DFT results

formula  space group  theory  result
rhombohedral RuCr$_2$C  R3m  r²SCAN  Fermi-level DOS projected onto Cr 3d orbitals (per eV per Cr atom) 1.01; Fermi-level DOS projected onto Ru 4d orbitals (per eV per Ru atom) 0.68; Fermi-level DOS projected onto C 2p orbitals (per eV per C atom) 0.11
tetragonal GaAuBaGe$_2$  I$\bar{4}$m2  r²SCAN  Fermi-level DOS projected onto Ba 5d orbitals (per eV per Ba atom) 0.17; Fermi-level DOS projected onto Au 5d orbitals (per eV per Au atom) 0.081; Fermi-level DOS projected onto Ga 4s orbitals (per eV per Ga atom) 0.087; Fermi-level DOS projected onto Ga 4p orbitals (per eV per Ga atom) 0.13; Fermi-level DOS projected onto Ge 4s orbitals (per eV per Ge atom) 0.031; Fermi-level DOS projected onto Ge 4p orbitals (per eV per Ge atom) 0.28
orthorhombic Fe$_3$CeB$_2$  Cmmm  r²SCAN  Fermi-level DOS projected onto Ce 5d orbitals (per eV per Ce atom) 0.34; Fermi-level DOS projected onto Ce 4f orbitals (per eV per Ce atom) 1.03; Fermi-level DOS projected onto Fe 3d orbitals (per eV per Fe atom) 0.59; Fermi-level DOS projected onto B 2p orbitals (per eV per B atom) 0.12
tetragonal V$_5$Ge$_3$  I4/mcm  r²SCAN  Fermi-level DOS projected onto V 3d orbitals (per eV per V atom) 0.49; Fermi-level DOS projected onto Ge 4s orbitals (per eV per Ge atom) 0.004; Fermi-level DOS projected onto Ge 4p orbitals (per eV per Ge atom) 0.044
monoclinic AuNiSe$_4$  P2/m  r²SCAN  Fermi-level DOS projected onto Ni 3d orbitals (per eV per Ni atom) 0.26; Fermi-level DOS projected onto Au 5d orbitals (per eV per Au atom) 0.055; Fermi-level DOS projected onto Se 4p orbitals (per eV per Se atom) 0.26
Ag3Zn2Al2  P-1  r²SCAN  Fermi-level DOS projected onto Ag 4d orbitals (per eV per Ag atom) 0.045; Fermi-level DOS projected onto Zn 3d orbitals (per eV per Zn atom) 0.009; Fermi-level DOS projected onto Al 3p orbitals (per eV per Al atom) 0.36
tetragonal CuRh$_4$La$_2$P$_3$  P$\bar{4}$m2  r²SCAN  Fermi-level DOS projected onto La 5d orbitals (per eV per La atom) 0.38; Fermi-level DOS projected onto La 4f orbitals (per eV per La atom) 0.059; Fermi-level DOS projected onto Rh 4d orbitals (per eV per Rh atom) 0.53; Fermi-level DOS projected onto Cu 3d orbitals (per eV per Cu atom) 0.13; Fermi-level DOS projected onto P 3p orbitals (per eV per P atom) 0.25
monoclinic AuAgCs$_4$F  P2$_1$/m  r²SCAN  Fermi-level DOS projected onto Ag 4d orbitals (per eV per Ag atom) 0.003; Fermi-level DOS projected onto Au 5d orbitals (per eV per Au atom) 0.008; Fermi-level DOS projected onto F 2p orbitals (per eV per F atom) 0.023